Computed values

According to rev-vdW-DF2, the band of the O-H stretch of weakly hydrogen-bonded OH bonded to Si (the higher in wavenumber of 2 such; one mode per cell) at the reacting site after the step O-SiMe3* + BCl3 → O-BCl2* + SiMe3Cl (earlier: SiMe3(NMe2) binds at O-H and loses NMe2 as HNMe2) on alpha-cristobalite SiO2 (101) surface carrying 4.9 × 10¹⁴ single silanols/cm² (1.6 nm² per periodic cell) (remark: the product may have lower forms) has an average length of the bonds undergoing the stretching vibration of 0.972 angstrom.